compound	symmetry	functional	result
AuMgCl3	No. 62	DFT-r2SCAN	ρ 4.61 g/cm³; energy above the convex hull of competing phases 46 meV per atom; energy of cohesion 3.19 eV atom⁻¹
MoCrBeO7	No. 1	DFT-r2SCAN	ρ 2.75 g/cm³; energy above the convex hull of competing phases 31 meV per atom; energy of cohesion 5.35 eV atom⁻¹
NaBe(CO3)(OH)	P21	r2SCAN+rVV10	V/N 9.5 A^3/atom
rubidium lead trichloride (RbPbCl3)	No. 65	r2SCAN+rVV10	magnetization M 0.00 μB/atom